Crystal & System & Functional & Remark & Result \\
\hline
low-density amorphous InGaZnO$_{4}$ (5.24 g/cm³) & In atom (bonded to 5 O; 2.44 Å from the defect) at an O vacancy holding two H (charge +2; as one H on metal and a hydroxyl; the missing O was bonded to 2 In and 1 Ga; nearest metals Ga at 1.8 Å, In at 2.3 Å, In at 2.4 Å, Ga at 3.2 Å and In at 3.4 Å) & HSE06 on r²SCAN geometries & such values missed their lab check, which had only other elements; a learned potential made the glass & ¹¹⁵In NMR quadrupolar coupling parameter C_Q 259 MHz \\
H2O adsorbed on α-cristobalite SiO2(101) with 2.4 OSiMe3 and 2.4 OH per nm² & coverage 0.61 per nm², intact & HSE06-D3//r²SCAN+rVV10 & not checked against measurements; one of several forms of this termination & adsorbate binding energy E$_{b}$ (more negative = stronger binding) -0.74 eV \\